Calculated properties

With DFT-r2SCAN, we obtain for Ba2Sr3O(O2)4 (P1) a ρ of 5.11 g cm⁻³, an E$_{hull}$ (compound itself excluded from the hull) of 29 meV per atom and an E$_{coh}$ of 4.69 eV per atom.